{"compound": "ligand-exchange pathway from Al(C2H5)(CH3)Cl + Zn(C2H5)2 to Al(C2H5)2Cl + Zn(C2H5)(CH3) in the gas phase", "method": "ωB97X-D3(BJ)", "ΔrS(298 K, 1 bar) [J/(mol K)]": -6.3, "ΔZPE of reaction [kJ/mol]": 0.0}
{"compound": "Nb in place of one Ti atom 4.6 Å below the Si/Ti-terminated C54-TiSi2(131) surface", "system": "axes a < b < c", "method": "RPBE on rescaled rev-vdW-DF2 geometries", "remark": "the same calculation in rev-vdW-DF2 missed its lab check on pure metals", "E_f(Nb_Ti) with respect to solid Nb and Ti [eV]": -0.07}
{"compound": "amorphous In-Ga-Zn oxide (In:Ga:Zn = 3:2:1)", "system": "In atom (bonded to 6 O; 2.31 Å from the defect) at an O vacancy (charge +2; the missing O was bonded to 3 In and 1 Zn; nearest metals In at 2.3 Å, In at 2.3 Å, Zn at 2.5 Å, In at 2.5 Å and Ga at 3.4 Å)", "method": "r²SCAN", "remark": "such values missed their lab check, which had only other elements; a learned potential made the glass; includes a lasting rearrangement of the glass", "¹¹⁵In C_Q [MHz]": -224, "asymmetry ηQ of the quadrupole coupling tensor": 0.82}
{"compound": "subsurface nitrogen occupying an interstitial position in Si-terminated tetragonal MoSi2(112)", "system": "N areal density 1.2 nm⁻², energetically preferred site in the top 2.15 Å of the solid", "method": "rev-vdW-DF2", "nearest-neighbor N–Mo distance [Å]": 2.22}
{"compound": "the second intermediate in the aqueous cleavage of the Si-Ge bond of SiH(GeH3)(OH)-GeH3 (a cluster model of SiGe) by water (helped by NH3)", "system": "3 further explicit waters, etchant at 1 mol/L, associative path; at this point: with the bond broken and a new group on the center", "method": "ωB97M-V/SMD//B3LYP-D4", "IAO charge on the central Si atom [e]": 1.23, "q_IAO(leaving Ge) [e]": -0.37}
{"compound": "SnF4(001) slab", "system": "ligand transfer F* + AlCl2(CH3) → Cl* + AlFCl(CH3), which hands Cl to a top Sn atom (originally bonded to 6 F), 1.65 nm^2 surface supercell", "method": "rev-vdW-DF2//r2SCAN+rVV10", "remark": "not checked against measurements", "energy of adsorption before the reaction step (negative if bound) [eV]": -1.41, "reaction energy from the separated reactants to the separated products [eV]": -0.59, "energy of reaction from the isolated reactants to the adsorbed products, without desorption [eV]": -1.48, "ΔE_des of the gaseous product [eV]": 0.89}
{"compound": "β-gallium oxide", "system": "(Li_Ga–F_O) defect complex, charge 0, spin 1/2, on the Ga site with 4 O at a mean 1.84 Å and the O site with 3 Ga at a mean 1.91 Å, about C1 symmetry, nucleus: O with 2 Ga at 1.89 to 2.02 Å and 1 Li at 1.95 Å, with the most spin", "method": "HSE", "a_iso(¹⁷O) [MHz]": -58.6, "electron–nuclear dipolar coupling constant T for ¹⁷O (A∥ = A_iso + 2T) [MHz]": -128, "quadrupolar coupling constant χ of oxygen-17 [MHz]": -12.7, "asymmetry of the EFG tensor": 0.51, "Voronoi spin population of the atom [electrons]": 0.839, "site-projected net spin of s character (PAW sphere) [electrons]": 0.013}
{"compound": "aq. reaction producing HfF3Cl + Hf(OH)3(NH2) from HCl + Hf(OH)3(NHHfF3)", "system": "1 M in pure H2O, no dissociation, no explicit solvent waters", "method": "PBE0-D3(BJ)/SMD//B3LYP-D4", "remark": "checked against only a few measurements", "free-energy change ΔG from reactants to products at 25 °C [kJ/mol]": -71.5}
{"compound": "nickel monosilicide", "space_group": "Pnma", "system": "Ir interstitial migration, cell setting with b < a < c", "method": "r²SCAN", "Bader atomic charge of iridium in the transition-state configuration [e]": -1.81, "local magnetic moment on Ir in the transition state [μB]": 0, "transition-state relaxation volume [Å3]": 22.3, "shortest Ir–Si separation in the transition-state geometry [Å]": 2.19, "shortest Ir–Ni separation in the transition-state geometry [Å]": 2.56}
{"compound": "an extra Be atom in hydrogenated amorphous silicon nitride (SiN:H) with 20% H", "system": "charge +2, Fermi level at mid-gap, mean over cells' lowest sites", "method": "PBEsol on r2SCAN geometries", "remark": "not checked against measurements; the glass is a bond-switching model", "E_sol (ref. bulk Be) [eV]": 0.53, "incorporation energy relative to an isolated Be atom [eV]": -3.45}
{"compound": "indium phosphide", "space_group": "F-43m", "system": "Ni substituting for In at the In-core 60° perfect dislocation, Burgers vector 1/2⟨110⟩, line along ⟨110⟩, glide plane (111), core structure: glide set, with a 5/7 ring and a single period, one defect per 16.7 Å of line", "method": "HSE06 on r2SCAN geometries", "remark": "the same calculation in r2SCAN missed its lab check in Si", "Eb to the dislocation (Eb > 0 attractive), EF − E_VBM = 0.24 eV [eV]": 0.99, "Eb to the dislocation (Eb > 0 attractive), EF − E_VBM = 1.2 eV [eV]": 0.47}
{"compound": "near-interface Ga vacancy in a pseudomorphic Al0.25Ga0.75N/GaN(0001) heterostructure", "system": "6.2 Å into GaN from interface 1, Ga-polarity (0001) face of GaN touching Al0.25Ga0.75N, 4 bonds to N", "method": "HSE", "remark": "one site in one model; a metastable level; the defect moves or rebonds away from this site; this method missed its lab check", "energy of the +3/+2 transition level relative to the valence-band edge of GaN [eV]": 0.89, "(+3/+2) charge transition level below the CBM of GaN [eV]": 2.32, "energy of the +3/+2 transition level relative to the valence-band edge of Al0.25Ga0.75N [eV]": 1.16, "(+3/+2) charge transition level below the CBM of Al0.25Ga0.75N [eV]": 2.56}